DFT results

InKTe₂ in #140, lattice fixed to that of TlInTe₂; DFT (PBEsol); effective mass of electrons: 0.23 m0
Bi₃Sb₃Se₂Te₄ in #156; DFT (PBE) (remark: doubtful: the gap is so narrow that the bands may be inverted); effective mass of electrons: 0.11 m0
Tl3SbTe3 in R3m, +3% shear strain between [1-100] and [0001]; PW91; effective mass of electrons: 0.19 m0
ZrGeO4 in Cmmm; r2SCAN meta-GGA; effective mass of electrons: 0.41 m0